compound  symmetry  case  functional  remark  result
Au4 Hf1 Mn1(101) surface  P4/mmm  9.6 Å film  HSE06 hybrid DFT  -  net spin moment 0.74 μB/atom
Al5 As5 In2 P2  Cm  neutral Al-site vacancy (VAl) (site 1 of 5), 42-atom cell, from the pure elements  r2SCAN+D3(BJ)  doubtful: it includes the strain energy of another functional's geometry  defect formation enthalpy ΔH_f 4.76 eV
HgZn3S3Se  R3m  (11-20) surface, 9.8 Å film  BEEF-vdW  -  ionization energy 6.07 eV
RbCdInI5Br  P1  -  DFT (PBEsol)  -  ΔH_f -0.96 eV atom⁻¹
Al1 K1 Se2  C2/c  -  DFT (PBEsol)  -  median energy of optical excitations 6.029 eV
K1 Te1  P6₃/mmc  -  HSE06 hybrid DFT  -  calculated E_g (direct) 1.503 eV
Pb7 S5 Se2  P1̄  Au-for-Pb substitution (AuPb) (site 1 of 4), 1 in 14  r2SCAN meta-GGA  -  lattice parameter a 4.219 Å; b 9.568 Å; lattice parameter c 10.43 Å; average nearest-neighbor distance at the 6-coordinate dopant site 2.978 Å; relative change in mean atomic volume -1.384 %
ScIn2Ga2N5  Cm  neutral In-on-Ga antisite (site 2 of 2), 30-atom cell  DD-r2SCANH  -  calculated max. energy gap near E_F 2.402 eV; calculated energy of the lowest unoccupied state relative to the highest occupied state 2.402 eV
Mg1 O6 Y2 Zr1  P2₁/c  neutral O-site vacancy (VO) (site 3 of 3), 40-atom cell  DD-RSH-CAM  -  calculated max. energy gap near E_F 4.259 eV; calculated energy of the lowest unoccupied state relative to the highest occupied state 3.116 eV
Al5 Ni4 Ru1(101) surface  P4/m  10.7 Å film  DFT (PBEsol)  -  work function Φ 4.56 eV
Co1 K2 Pd2 S4(110) surface  Fmmm  10.5 Å film  HISS  -  highest spin magnetic moment among all atomic sites 2.054 Bohr magnetons
Sr2UAg2S5  C2/m  -  MACE-MPA-0 (machine-learned potential)  -  bulk modulus 44 GPa
Li2MnTeO6  C2  (100) surface, 4.7 Å film  r2SCAN meta-GGA  -  net spin moment 0.30 μB/atom
cristobalite-type GeO₂(100) surface  P4₁2₁2  7.5 Å film  PBEsol+D3(BJ)  -  ionization energy 7.41 eV
Al3 Ru2  I4/mmm  Nb-for-Ru substitution (NbRu), 1 in 10  DFT (PBEsol)  -  substitutional energy 1.63 eV
Hf1 O10 V2 W1  P4  Ti-for-vanadium substitution (Ti_V), 1 in 4  PBEsol+SOC  -  net magnetic moment of the simulation cell (spin only) 1 Bohr magnetons; highest spin magnetic moment among all atomic sites 0.241 Bohr magnetons; largest magnitude of the atomic orbital moment μ_L 0.011 Bohr magnetons
Zr5InPb3  P63/mcm  Sc substituting for Zr (7-fold site), 1 in 20  HSE06 hybrid DFT  -  substitutional energy -0.12 eV
B1 Ga1 In1 P3(010) surface  Cm  3.7 Å film  HSE06 hybrid DFT  -  calculated band gap 2.42 eV
S3 Te2 Zn5  R3m  -  PBEsol0  -  calculated max. energy gap near E_F 1.774 eV; calculated energy of the lowest unoccupied state relative to the highest occupied state 1.774 eV
ScSb3Se4Te2  P1  neutral Te vacancy (site 1 of 2), 30-atom cell  r2SCAN+D3(BJ)  -  average outward breathing displacement of the defect's nearest neighbours -0.161 Å; maximum host-atom displacement 0.465 Å
matlockite-type BaFCl  P4/nmm  (100) surface, 6.5 Å film  DFT (PBEsol)  -  calculated band gap 4.69 eV
MgZn2O3  C2221  Al substituting for Mg, 1 in 8  DFT (PBEsol)  -  substitutional energy -0.57 eV
cubic perovskite BaNbO₃  -  Ca-for-Ba substitution (CaBa), 1 in 8  HSE06 hybrid DFT  doubtful: it includes the strain energy of another functional's geometry  substitutional energy 0.68 eV
CoAg2Cu  R3m  (11-20) surface, 6.8 Å film  r2SCAN meta-GGA  -  mean nearest-neighbour distance 2.516 Å; extent of the slab's atomic coordinates along the surface normal 5.764 Å; minimum atomic pair distance r_min 2.249 Å
Ni2 Sn1 Ti1  Fm3̄m  Hf-for-Ti substitution (HfTi), 1 in 8  r2SCAN+SOC  -  substitutional energy -0.10 eV
kesterite Cu₂ZnGeS₄  I4̄  Na-for-Zn substitution (NaZn), 1 in 4  HSE06 hybrid DFT  doubtful: it includes the strain energy of another functional's geometry  substitutional energy 1.08 eV
C4 Ti1 V1 Zr2  R3m  Cr-for-vanadium substitution (Cr_V), 1 in 4  DFT (PBEsol)  -  D(E) averaged from about 0.4 eV below to about 0.4 eV above E_F 0.300 states/eV per atom; spin polarisation in the vicinity of the Fermi level 3.73 %; net magnetic moment of the simulation cell (spin only) 1.133 Bohr magnetons; highest spin magnetic moment among all atomic sites 1.183 Bohr magnetons
Al1 Co2 Si1(110) surface  P4/mmm  3.8 Å film  HSE06 hybrid DFT  doubtful: it includes the strain energy of another functional's geometry  surface energy σ 1.38 J/m²
N1 W2  P6₃/mmc  neutral W-site vacancy (VW), 24-atom cell  r2SCAN meta-GGA  -  D(E) averaged from about 0.4 eV below to about 0.4 eV above E_F 0.500 states/eV per atom
Mg4 Sb1 Sn1(101) surface  P4/mmm  7.8 Å film  DFT-LDA  -  D(E) averaged from about 0.2 eV below to about 0.2 eV above E_F 0.238 states/eV per atom
As1 In1 Te1 Zn1(112̄0) surface  R3m  4.3 Å film  PET-OMat-S (machine-learned potential)  -  surface energy σ 0.29 J/m²
Al1 C2 Mo1 Ti2  P6₃mc  neutral Ti antisite on the Al site (TiAl), 48-atom cell  r2SCAN+SOC  -  D(E) averaged from about 0.4 eV below to about 0.4 eV above E_F 0.383 states/eV per atom